First-principles data

SnCdF4 (space group R-3m) | DFT (PBEsol) | CBM effective mass: 0.54 m0